trigonal BaAlSnH (P3m1, No. 156) by PBEsol+D3(BJ) → electron effective mass m* 0.47 m_e
monoclinic Li$_{2}$Ba$_{2}$ZrSeS$_{4}$ (C2/m, No. 12) by PBEsol → electron effective mass m* 0.48 m_e
hexagonal NaBeP (P$\bar{6}$m2, No. 187) by r2SCAN → electron effective mass m* 0.40 m_e
K3RbSnGeAs4 (P1) by PBEsol → electron effective mass m* 0.16 m_e
CsAgTe (P-6m2) by MN15-L → electron effective mass m* 0.10 m_e
orthorhombic ordered Cs$_{2}$AuSb$_{0.5}$As$_{0.5}$ (Amm2, No. 38) by r2SCAN → electron effective mass m* 0.47 m_e
orthorhombic copper(I) dicyanamide (CuC$_{2}$N$_{3}$) (Cmcm, No. 63) by rev-vdW-DF2 → electron effective mass m* 0.38 m_e
Gd2Si2O7 (C2/m) by r2SCAN (remark: doubtful) → electron effective mass m* 1.69 m_e
orthorhombic ordered Sc$_{0.25}$In$_{0.5}$Al$_{0.25}$N (Cmmm, No. 65) by LDA → electron effective mass m* 0.24 m_e
Cs2Ga2Bi2O (C2/m) by r2SCAN+rVV10 → electron effective mass m* 0.21 m_e
KRhSe2 (R-3m) by PBEsol → electron effective mass m* 0.28 m_e
rhombohedral CaMgAsCl (R$\bar{3}$m, No. 166) by HSE06+D3(BJ) → electron effective mass m* 0.38 m_e
tetragonal Cs$_{2}$NiF$_{5}$ (P4/mmm, No. 123) by HISS (remark: doubtful) → electron effective mass m* 7.71 m_e
tetragonal Sr$_{2}$PdH$_{4}$ (I4/mmm, No. 139) by r2SCAN → electron effective mass m* 0.44 m_e
K2MgGeSeS3 (Cm) by PBEsol → electron effective mass m* 0.63 m_e
GaNbO4 (I-4) by PBEsol (remark: doubtful) → electron effective mass m* 0.89 m_e
InRhF6 (R-3) by rev-vdW-DF2 → electron effective mass m* 2.84 m_e
trigonal SrCa$_{2}$O$_{3}$ (P$\bar{3}$m1, No. 164) by LDA → electron effective mass m* 0.54 m_e
trigonal KNaPH (P3m1, No. 156) by r2SCAN → electron effective mass m* 0.31 m_e
monoclinic Sc$_{2}$BiSbSe$_{4}$Te$_{2}$ (Cm, No. 8) by r2SCAN-L (remark: doubtful) → electron effective mass m* 1.12 m_e
monoclinic Ga$_{2}$AlSbTe$_{3}$ (Cm, No. 8) by r2SCAN → electron effective mass m* 0.21 m_e
kesterite-type Cu$_{2}$MnGeS$_{4}$ by r2SCAN+rVV10 → electron effective mass m* 0.34 m_e
Cs2Cu2Cl2IBr (Amm2) by AM05 → electron effective mass m* 0.31 m_e
HgAl4Sb4S (R3m) by HSE06 → electron effective mass m* 0.14 m_e